1. interstitial H atom close to the interface between SiO$_{2}$ and 4H-SiC(1$\bar{1}$00), 0.1 Å into the 4H-SiC from interface 1, bonded to 1 O at charge +1, bonded to 1 O at charge -1: HSE06 hybrid DFT (remark: one site in one model; the H stays a proton, with its electrons on the stack's own atoms; its depth differs with its charge; this method missed its lab check; includes rebonding) ε$_{vert}$(0 → -1) − E$_{VBM}$ of 4H-SiC 3.78 eV, reorganisation energy released in charge state -1 after vertical charge transition from 0 1.45 eV, offset ΔQ of the potential energy minima in the configuration coordinate diagram, 0/-1 11.9 amu^½ Å